{"formula": "a-SiO2 surface at a coverage of 4.1 OH/nm²", "case": "band of the antisymmetric C-H stretch of CH3 bonded to Si (4 modes per cell) at the reacting site after the step O-H* + SiMe3(OMe) → O-SiMe2(OMe)* + CH4, 1.5 nm² supercell", "xc": "r2SCAN+rVV10", "remark": "such values missed their lab check in r2SCAN+rVV10; one small patch, and a learned potential made the glass; the product may have lower forms", "position of the band's lowest-lying mode in the harmonic approximation [cm-1]": 3105, "harmonic vibrational frequency of the band's highest mode [cm-1]": 3114}